Formula, System, Theory, Remark, Result
β-Si3N4(0001) with 6.0 NH2/nm² and 6.0 NH/nm², "band of the umbrella of CH3 bonded to N (2 modes per cell) at the reacting site before the step N-Hf(NH2)(NEtMe)2* + NH3 → N-Hf(NH2)2(NEtMe)* + HNEtMe (earlier: Hf(NEtMe)4 binds at N-H and loses NEtMe as HNEtMe, then NH3 replaces the grafted group's NEtMe with NH2, releasing HNEtMe), 1.5 nm² cell", rev-vdW-DF2, not checked against measurements, per-cell infrared absorption intensity for light polarized normal to the surface 0.2 km/mol
H/Si(100)-(2×1) at 1 ML coverage (one H on each dimerized Si), "band of the rock of CH3 bonded to N (the highest in wavenumber of 3 such; 2 modes per cell) at the reacting site after the step Si-H* + HfCp(NMe2)3 → Si-Hf(C5H5)(NMe2)2* + HNMe2, 1.2 nm² cell", r²SCAN+rVV10, not checked against measurements; the product may have lower forms, per-cell infrared absorption intensity for light polarized normal to the surface 4.3 km/mol
"θ-TaN(0001), with a full layer of NH in the places of the next N", "band of the antisymmetric Ta-N stretch of NH bonded to three Ta (mixed with the skeletal bend at NH bonded to three Ta; the higher in wavenumber of 2 such; 7 modes per cell), 0.9 nm² cell", DFT-PBEsol, "not checked against measurements; this method's intensities are noisy here, and weak ones by twofold or more; an idealized termination", per-cell infrared absorption intensity for light polarized normal to the surface 0.0 km/mol
bare Ru(0001), "band of the in-plane vibration of H bonded to three Ru (the higher in wavenumber of 2 such; one mode per cell) at the reacting site before the step Me* + H* → CH4 (earlier: CH4 dissociates at a bond to H), 1.0 nm² cell", r²SCAN+rVV10, not checked against measurements, per-cell infrared absorption intensity for light polarized normal to the surface 0.0 km/mol
amorphous SiO2 with a surface OH density of 4.1 nm⁻², "band of the symmetric C-H stretch of CH2 bonded to two C (2 modes per cell) at the reacting site after the step O-H* + SiMe3(NC4H8) → O-SiMe2(NC4H8)* + CH4, 1.5 nm² cell", rev-vdW-DF2, "not checked against measurements; one small patch, and a learned potential made the glass; the product may have lower forms", per-cell infrared absorption intensity for light polarized normal to the surface 3.3 km/mol
"hydroxylated α-Al2O3(0001), with 15.3 bridging OH per nm²", "band of the O-H stretch of hydrogen-bonded OH bonded to two Al (the higher in wavenumber of 2 such; one mode per cell) at the reacting site before the step O-H* + O-HfCl3* → (O)2HfCl2* + HCl (earlier: HfCl4 binds at O-H and loses Cl as HCl), 1.4 nm² cell", r²SCAN+rVV10, not checked against measurements, per-cell infrared absorption intensity for light polarized normal to the surface 67 km/mol
Cu2O(111) (bare), "band of the Cu-O stretch of O bonded to three Cu and Hf (mixed with the antisymmetric Hf-O stretch of O bonded to three Cu and Hf; the lower in wavenumber of 2 such; one mode per cell) at the reacting site after the step HfCl4 → HfCl3* + Cl*, 1.2 nm² cell", r²SCAN+rVV10, not checked against measurements; another termination may be more stable; the product may have lower forms, per-cell infrared absorption intensity for light polarized normal to the surface 0.0 km/mol
"hydroxylated monoclinic HfO2(001), with 7.6 bridging OH per nm²", "band of the bend of OH bonded to two Hf (mixed with the Hf-O stretch of OH bonded to two Hf; the 3rd highest in wavenumber of 3 such; one mode per cell) at the reacting site after the step O-H* + O-MoO2Cl* → (O)2MoO2* + HCl (earlier: MoO2Cl2 binds at O-H and loses Cl as HCl), 1.1 nm² cell", r²SCAN+rVV10, "not checked against measurements; the product may have lower forms; less sure, as it couples to atoms that were held", per-cell infrared absorption intensity for light polarized normal to the surface 30 km/mol
p(2×2)-O on Ir(111) at a quarter monolayer in fcc hollows, "band of the bend of CH bonded to two C and Ru (mixed with the bend of OH bonded to two Ir; the 7th highest in wavenumber of 7 such; one mode per cell) at the reacting site after the step RuCp2 → C10H9Ru* + H* (RuCp2 dissociates at a C-H bond of a ring), 1.0 nm² cell", DFT-PBEsol, not checked against measurements; the product may have lower forms, per-cell infrared absorption intensity for light polarized normal to the surface 1.9 km/mol
amorphous InGaZnO4 with a surface OH density of 6.9 nm⁻², "band of the symmetric Si-O stretch of O bonded to C and Si (mixed with the O-C stretch of CH2 bonded to C and O; Ga-O stretch of O bonded to Ga and Si; one mode per cell) at the reacting site after the step O-H* + Si(OEt)4 → O-Si(OEt)3* + EtOH, 1.2 nm² cell", r²SCAN+rVV10, "not checked against measurements; one small patch, and a learned potential made the glass; the product may have lower forms", per-cell infrared absorption intensity for light polarized normal to the surface 1.1 km/mol
hydroxylated wz-ZnO(0001) with 5.6 OH per nm² in bridging positions, "band of the bend of OH bonded to three Zn (mixed with the bend of OH bonded to Mo and Zn; Mo-O stretch of OH bonded to Mo and Zn; the lower in wavenumber of 2 such; one mode per cell) at the reacting site after the step O-H* + MoO2Cl2 → O-MoO2Cl* + HCl, 1.1 nm² cell", r²SCAN+rVV10, not checked against measurements; the slab has an unscreened polarization field; the product may have lower forms, per-cell infrared absorption intensity for light polarized normal to the surface 2.6 km/mol
pristine Rh(111), "band of the antisymmetric deformation of CH3 bonded to N (the lower in wavenumber of 2 such; 2 modes per cell) at the reacting site after the step SiMe3(NMe2) → SiMe3* + NMe2*, 1.0 nm² cell", r²SCAN+rVV10, not checked against measurements; the product may have lower forms, per-cell infrared absorption intensity for light polarized normal to the surface 0.6 km/mol
"sphalerite-type ZnS(110) with a 2:1 mix of molecular and dissociated (SH + H) H2S, totaling one molecule per surface Zn", "band of the wag of SH2 bonded to Zn (the lower in wavenumber of 2 such; 2 modes per cell) at the reacting site before the step S-H* + SiMe3(NMe2) → S-SiMe3* + HNMe2, 1.2 nm² cell", DFT-PBEsol, not checked against measurements, per-cell infrared absorption intensity for light polarized normal to the surface 1.1 km/mol
clean 2×1-reconstructed Si0.5Ge0.5(001) surface, "band of the Si-H stretch of SiH3 bonded to Si (the lower in wavenumber of 2 such; one mode per cell) at the reacting site after the step Si2H6(g) → Si2H5* + H* (at the two atoms of one dimer (bare Si and bare Si)), 2.5 nm² cell", DFT-PBEsol, "not checked against measurements; the product may have lower forms; rough, from few k-points", "infrared intensity per cell, sum of the two in-plane polarizations 220 km/mol"
adsorbate-free β-Ga2O3(010) surface, "band of the Si-O stretch of O bonded to two Ga and Si (one mode per cell) at the reacting site after the step SiMe3(NMe2) → SiMe3* + NMe2*, 1.4 nm² cell", DFT-PBEsol, not checked against measurements; the product may have lower forms, per-cell infrared absorption intensity for light polarized normal to the surface 19 km/mol
OH-terminated 4H-SiC(0001) (one OH per surface Si atom), "band of the bend of OH bonded to Si (mixed with the Si-O stretch of OH bonded to Si; motion of the slab's own bonds; 7 modes per cell) at the reacting site after the step O-H* + HfCl4 → O-HfCl3* + HCl, 1.0 nm² cell", DFT-PBEsol, "not checked against measurements; an idealized termination; the product may have lower forms; rough, from few k-points", "infrared intensity per cell, sum of the two in-plane polarizations 700 km/mol"
pristine Cu(110), "band of the rock of CH3 bonded to Si (the higher in wavenumber of 2 such; 3 modes per cell) at the reacting site after the step SiMe3(NMe2) → SiMe3* + NMe2*, 1.1 nm² cell", DFT-PBEsol, not checked against measurements; the product may have lower forms, per-cell infrared absorption intensity for light polarized normal to the surface 55 km/mol
pristine W(110), "band of the rock of CH3 bonded to Si (mixed with the rock of CH3 bonded to Si and W; the higher in wavenumber of 2 such; one mode per cell) at the reacting site after the step SiMe3(NMe2) → SiMe3* + NMe2*, 1.1 nm² cell", rev-vdW-DF2, not checked against measurements; the product may have lower forms, per-cell infrared absorption intensity for light polarized normal to the surface 0.0 km/mol
AlN(10-10) with 1 ML NH2 atop surface Al and 1 ML H atop surface N (one per site), "band of the Al-N stretch of NH2 bonded to Al (one mode per cell) at the reacting site after the step N-H* + Hf(NEtMe)4 → N-Hf(NEtMe)3* + HNEtMe, 0.9 nm² cell", r²SCAN+rVV10, not checked against measurements; noisy force constants; the product may have lower forms, per-cell infrared absorption intensity for light polarized normal to the surface 12 km/mol
pristine Mo(110), "band of the C-C stretch of CH bonded to two C and Mo (mixed with the bend of CH bonded to two C and two Mo; the highest in wavenumber of 3 such; 2 modes per cell) at the reacting site after the step aniline → NHPh* + H* (aniline dissociates at a bond to H), 1.1 nm² cell", DFT-PBEsol, not checked against measurements; the product may have lower forms, per-cell infrared absorption intensity for light polarized normal to the surface 1.2 km/mol
GaN(10-10) (bare), "band of the umbrella of CH3 bonded to N (mixed with the antisymmetric deformation of CH3 bonded to N; antisymmetric deformation of CH3 bonded to Si; the higher in wavenumber of 2 such; one mode per cell) at the reacting site after the step SiMe3(NMe2) → SiMe3* + NMe2*, 1.0 nm² cell", DFT-PBEsol, not checked against measurements; the product may have lower forms, per-cell infrared absorption intensity for light polarized normal to the surface 0.0 km/mol